First-principles data

| Formula | Case | Theory | Monoclinic angle [degrees] | Volume per cation site [Å³] |
|---|---|---|---|---|
| P21/c monoclinic phase of Hf0.5Zr0.5O2 with Sc dopants on 6.25% of cation sites and P co-dopants on 6.25% | fully relaxed, single Hf14Zr14Sc2P2O64 SQS | r2SCAN+rVV10 | 99.0 | 34.90 |